Compound & Symmetry & Theory & Remark & Result \\
\hline
Ti$_{2}$N$_{2}$O & Cmc2$_{1}$, No. 36 & DFT-PBEsol & - & atomic volume 16.2 Å³ per atom \\
TiTaSi$_{4}$ & Pmma, No. 51 & DFT-PBE & doubtful: it includes the strain energy of another functional's geometry & ΔE$_{f}$ -0.40 eV per atom \\